Computed values

Crystal; Case; Theory; Remark; Defect level (+5/+4) above EV of a-InGaZnO4 [eV]
C_O+H near the a-SiO2/a-InGaZnO4 interface (model 2); in the amorphous SiO2, 1.7 Å away from interface 1; HSE06; "one site in one model; the passivant doesn't stay bonded at the defect; a nearby site is lower; a lower state of another sort isn't counted; includes a wider rearrangement of the stack; an unsure charge correction; this method missed its lab check"; 1.46